Calculated properties

Formula & Symmetry & System & Theory & Remark & Total-energy difference E − E_P$\bar{6}$2m [meV per atom] \\
\hline
cubic NaO (sodium peroxide) & Pm$\bar{3}$m & - & r2SCAN+rVV10 & doubtful: it includes the strain energy of another functional's geometry & 533.3 \\
hexagonal MnCoP & P$\bar{6}$2m & input structure: Amm2 (No. 38) & SevenNet-l3i5 (machine-learned potential) & - & 0.00 \\